Co7Pt (space group Fm-3m), +2% biaxial strain in the (001) plane by r2SCAN (remark: doubtful) -> elastic strain energy 5.226 meV per atom
orthorhombic Hf3MoCo2Ge3 (space group Amm2, No. 38) by r2SCAN -> heat of formation -0.58 eV/atom
orthorhombic BaAu2HfSe4 (space group I222, No. 23) by PBEsol -> calculated lowest direct bandgap 1.251 eV
triclinic C8H24Cl2AuN4O8 (space group P-1, No. 2) by PBEsol (remark: doubtful: it includes the strain energy of another functional's geometry) -> heat of formation -0.18 eV/atom
tetragonal MnV4Co2Pd (space group I4/mmm, No. 139) by PBEsol -> density ρ 8.160 g/cc, ⟨d_NN⟩ 2.518 Å, lattice parameter a 5.851 Å, c-axis length 5.741 Å, average distance from the V site to its 8 nearest neighbors 2.518 Å
trigonal Fe5Si (space group P-3m1, No. 164), +1% (0001) biaxial strain, out-of-plane dimension fixed by WC -> calculated energy gap 0.00 eV
NaBaCdSb (space group P-43m) by r2SCAN+SOC (remark: doubtful: it includes the strain energy of another functional's geometry) -> heat of formation -0.53 eV/atom
tetragonal Tl2CdGeS4 (space group I-42m, No. 121) by r2SCAN -> θ_D^el 164.6 K
orthorhombic BaCu2TiS4 (space group I222, No. 23) by GW (G0W0@HSE06) -> calculated lowest direct bandgap 1.992 eV
monoclinic Rh2CuAl (space group P2/m, No. 10) by OFR2 (remark: doubtful) -> average electron speed at the Fermi level 4.174 10⁵ m/s
rhombohedral sodium bismuth sulfide (NaBiS2) (space group R3m, No. 160) by PBEsol -> m_h* (harmonic average over directions) 0.880 m_e, shear modulus (VRH average) 18.31 GPa, polycrystalline Young's modulus (Hill) 48.13 GPa, elastic stiffness constant C11 84.19 GPa, elastic stiffness constant C12 28.63 GPa
cubic RhBiSe (space group P213, No. 198) by r2SCAN -> calculated energy gap 0.42 eV